C₁₅H₁₇BrO₃S in P1̄, triclinic / HSE / computed least direct gap: 4.29 eV / computed band gap with spin-orbit coupling: 4.29 eV
Tl₃TbEr₂Se₆ in C2/m, monoclinic / r2SCAN+rVV10 (remark: 4f levels left out) / computed least direct gap: 1.87 eV / computed band gap with spin-orbit coupling: 1.30 eV / computed least direct gap with spin-orbit coupling: 1.64 eV
SrHgI₂ in R3̄m, rhombohedral / HSE / computed least direct gap: 3.99 eV / computed band gap with spin-orbit coupling: 3.82 eV / computed least direct gap with spin-orbit coupling: 3.88 eV
lanthanum(III) phosphate (LaPO₄) in Cmcm, orthorhombic / HSE / computed least direct gap: 7.59 eV / computed band gap with spin-orbit coupling: 7.51 eV; vs observed: LaPO4 (P21/c): band gap 8.7 eV
I-copper tungsten selenide / HSE / computed least direct gap: 2.17 eV / computed band gap with spin-orbit coupling: 1.92 eV / computed least direct gap with spin-orbit coupling: 2.14 eV
C22H10N8PtS8 in P-1 / HSE / computed least direct gap: 0.87 eV / computed band gap with spin-orbit coupling: 0.86 eV / computed least direct gap with spin-orbit coupling: 0.86 eV
V3SeCl7 in Cm / HSE / computed least direct gap: 2.29 eV
Ba₅Rh₂O₉ in P321, trigonal / HSE / computed least direct gap: 1.16 eV
CsAcMnSe3 in Cmcm / HSE / computed least direct gap: 3.09 eV / computed band gap with spin-orbit coupling: 3.06 eV
barium hexafluoroantimonate (BaSb₂F₁₂) in P1̄, triclinic / HSE / computed least direct gap: 7.38 eV / computed band gap with spin-orbit coupling: 7.39 eV / computed least direct gap with spin-orbit coupling: 7.39 eV
RbK₃S₂ in P4̄m2, tetragonal / HSE / computed least direct gap: 3.24 eV / computed band gap with spin-orbit coupling: 3.16 eV
molybdenum(IV) oxide (MoO₂) in Fm3̄m, cubic / GW (G₀W₀@r2SCAN) / computed least direct gap: 3.30 eV / computed band gap with spin-orbit coupling: 1.99 eV / distance between the two spins' valence tops: 1.65 eV / distance between the two spins' conduction bottoms: 0.91 eV / quasiparticle weight at valence top: 0.76 / quasiparticle weight at conduction bottom: 0.76
C₁₁H₁₈Cl₃N₃O₃ in Pc, monoclinic / r2SCAN+rVV10 / computed least direct gap: 4.57 eV
C₇H₁₂N₁₂O₄S in P1̄, triclinic / HSE / computed least direct gap: 3.62 eV / computed band gap with spin-orbit coupling: 3.55 eV
Li₆Nd(BO₃)₃ in P2₁/c, monoclinic / HSE (remark: 4f levels left out) / computed least direct gap: 6.34 eV
C12H17NS in P21 / r2SCAN+rVV10 / computed least direct gap: 3.65 eV